HSE06 hybrid DFT gives NpNi2Ge2 (space group I4/mmm, tetragonal) (remark: not the ground state) a calculated band gap Eg of 0.0 eV. EV93 gives niobium pentafluoride (NbF5) (space group P4/n, tetragonal) (at 4.5 GPa) a calculated band gap Eg of 5.2 eV. RS-DDH gives C6H6Se4 (space group P21, monoclinic) a calculated band gap Eg of 2.2 eV. DFT (PBEsol) gives Ag4WO5 (space group I4/m) (+2% biaxial strain in the (001) plane) a calculated band gap Eg of 0.0 eV. HSE06 hybrid DFT gives AuSbSe (space group C2/m, monoclinic) (at 6 GPa) a calculated band gap Eg of 0.0 eV. HSE06 hybrid DFT gives LiLu2NbO6 (space group P21/c) (-0.8% biaxial strain in the (010) plane) a calculated band gap Eg of 5.2 eV. r2SCAN+D3(BJ) gives Zr2SnSSe5 (space group P3m1, trigonal) a calculated band gap Eg of 0.7 eV. HSE06 hybrid DFT gives In2PbCl2Br2 (space group C2/m, monoclinic) (-1.2% biaxial strain in the (001) plane) a calculated band gap Eg of 2.3 eV. DFT (PBEsol) gives CsNa2VSe4 (space group I-42m) a calculated band gap Eg of 1.0 eV. r2SCAN meta-GGA gives RuRe3 (space group P21/m) a calculated band gap Eg of 0.0 eV. GFN1-xTB (tight binding) gives B5N4Sb (space group Imm2, orthorhombic) a calculated band gap Eg of 0.0 eV. HSE06 hybrid DFT gives Nb2Au4Cd3 (space group P-3m1, trigonal) (on the lattice of Zr2Au4Cd3) a calculated band gap Eg of 0.0 eV.